- Pca2_1 Hf₀.₅Zr₀.₅O₂ (001) slab in vacuum (6 cation layers), polar c axis, alternating Hf and Zr planes, 4 H₂O adsorbed on each surface per 26 Å² cell, surfaces labeled by the as-cut polarization: PBEsol on r2SCAN+rVV10 geometries (remark: the same calculation in r2SCAN+rVV10 missed its lab check; the film left that phase as it relaxed, and what it became depends on the search; rough, as the bare film leaves this phase) [E(slab + n H₂O) − E(bare slab) − n E(H₂O)]/n -1.090 eV
- Pca2_1 ZrO₂ (111) slab in vacuum (5 cation layers), polar c direction, ε_∥ = -3% (biaxial), each 43 Å² cell carrying 1 extra OH⁻ on its positive surface and 1 extra H⁺ on its negative surface: one-shot HSE06 on r2SCAN+rVV10 orbitals and geometries (remark: not checked against measurements; rough, as the bare film leaves this phase) energy of reaction of the pristine film with H₂O, per charge pair formed on its faces (negative if exothermic) -1.111 eV
- free-standing rhombohedral (R3) HfO₂(111) slab with 5 cation layers, indexed on a 5.1 × 5.1 × 5.1 Å cell, 1×2 cell, with 1 × (O²⁻ added on the positive face and O²⁻ taken off on the negative face) per 88 Å² cell, faces named by its polarization as cut: PBEsol on r2SCAN+rVV10 geometries (remark: not checked against measurements; the film left that phase as it relaxed, and what it became depends on the search; rough, as the bare film leaves this phase) formation energy per surface charge pair, referenced to the bare film (negative values are favorable) -1.006 eV
- (0001) slab in vacuum with 2 cation layers cleaved from bulk wurtzite AlN (space group P6_3mc), 2×2 cell, with 1 × (N³⁻ added on the positive face and N³⁻ taken off on the negative face) per 33 Å² cell, faces named by its polarization as cut: LDA on r2SCAN+rVV10 geometries (remark: not checked against measurements; unsure, as the film's gap is nearly or fully closed in r2SCAN+rVV10; the film left that phase as it relaxed, and what it became depends on the search; the phase may yet survive in DFT; rough, as the bare film leaves this phase) formation energy per surface charge pair, referenced to the bare film (negative values are favorable) 7.228 eV